Calculated properties

At the ωB97X-D3(BJ) level, the gas-phase reaction RuCl4 + HBr → RuBrCl3 + HCl (remark: a ground state's spin is unsure) shows a reacting Ru-Cl bond length in reactant 1 of 2.16 angstrom, a Mayer bond order (MBO) of the reactive Ru–Cl bond in the first reactant of 1.10 and a q_Hirshfeld(Ru) in the first reactant of 0.51 e. At the ωB97X-D3(BJ) level, the gas-phase protolysis Ru(CH2CHCH2)2(cod) + HCl → Ru(CH2CHCH2)(cod)Cl + CH3CHCH2 (cod: 1,5-cyclooctadiene) shows a newly formed Ru–Cl bond distance in product 1 of 2.35 angstrom, a Mayer bond order of the first product's new ruthenium–chlorine bond of 0.82, a Hirshfeld atomic charge of ruthenium in product 1 of 0.41 e, a distance between the newly bonded H and C atoms in the second product of 1.10 angstrom and a Mayer bond order (MBO) of the newly formed H–C bond in the second product of 0.96.